First-principles data

| crystal | space group | method | result |
|---|---|---|---|
| ZrGe | Pnma | r2SCAN | minimum over directions of the phonon-limited resistivity ρ at room temperature (r2SCAN, with SOC correction if any) 25.02 μΩ·cm |
| Ba<sub>2</sub>AgO<sub>4</sub> | #139 | r2SCAN | heat of formation -1.78 eV atom⁻¹ |